First-principles data

PET-OMAD-S (machine-learned potential) predicts that monoclinic Sb$_{2}$Sn$_{3}$Te$_{6}$ (C2/m) has a mean atomic volume of 31.6 A^3/atom.

PBEsol predicts that tetragonal Cd$_{3}$O$_{5}$Si (P4/nmm) ((001) plane strained biaxially by +1%) has a mean atomic volume of 13.0 A^3/atom.